First-principles data

crystal	symmetry	theory	calculated smallest direct gap [eV]
trigonal Pb₂CdSeTe₂	#156	DFT (r2SCAN)	1.571